hexagonal Ni2Si [P-62m, no. 189]; r2SCAN; average formation energy E_f for a vacancy set 1.15 eV
monoclinic VTi4Th2Ca2RbO16 [P2_1/c, no. 14]; r2SCAN; maximum magnetic moment on an individual atom 1.30 Bohr magnetons; magnetisation μ_0M 0.00 T; energy by which FM order is favored over the best competing order -16 meV per magnetic atom
trigonal Mn2LiSi2Te6 [P-31c, no. 163]; r2SCAN; calculated band gap 0.00 eV
rhombohedral AlZnAsS [R3m, no. 160]; HSE06+D3; ΔE_f -0.75 eV atom⁻¹
tetragonal PdHfMg [P4/nmm, no. 129]; PBEsol; mean atomic volume 18.1 Å³ per atom
trigonal AlGa2Ge3As3O18 [P312, no. 149]; r2SCAN; ΔE_f -1.76 eV atom⁻¹
monoclinic ZrTe2O8 [C2/c, no. 15], K_i center; the study of a defect (r2SCAN, against HSE06's band edges, with one trapped carrier's self-interaction removed); mid-gap defect formation energy in the most favourable chemical-potential limit -0.11 eV; formation energy of interstitial K at mid-gap, referenced to elemental K -4.24 eV
trigonal Au2NbTi2B4 [P-3m1, no. 164]; PBEsol; ΔE_f -0.76 eV atom⁻¹